PET-OMat-S+D3(BJ) (machine-learned potential) predicts that Ge6Sn3SiC6 (space group Pm) has an atomic volume of 16 A^3/atom.
DFT (PBEsol) gives the GaSe2Y3 (010) surface (space group Immm) (14.4 Å film) an E_surf of 0.8 J/m2.
r2SCAN meta-GGA gives Hf substituting for Sn in AgCuZnSnSe4 (space group I-4) (1 in 4) a substitution energy E_sub of -2.4 eV.
evGW0@PBEsol predicts that Sb2Se2Te (space group R-3m) has a theoretical widest band gap in the vicinity of the Fermi level of 0.684 eV and a theoretical electronic gap between occupied and empty levels of 0.684 eV.
rev-vdW-DF2 predicts that Cl2HfTe2 (space group C2/m) has a N(E) within ~0.4 eV of E_F of 0.189 states/eV per atom.
HSE06 hybrid DFT predicts that the Ba3Ca (11-20) surface (space group P-6m2) (8.4 Å film) has a theoretical E_g of 0.0 eV.
DFT (PBEsol) gives a substitutional P impurity at the As site (PAs) in As2BaO8Ti (space group P-3) (1 in 6) a theoretical widest band gap in the vicinity of the Fermi level of 2.872 eV and a theoretical electronic gap between occupied and empty levels of 2.872 eV.
r2SCAN+SOC predicts that a neutral Hf vacancy (14-fold site) in Hf4CuZn3 (space group P4/mmm) (32-atom cell, from the pure elements) (remark: doubtful: it includes the strain energy of another functional's geometry) has an E_f of 2.0 eV.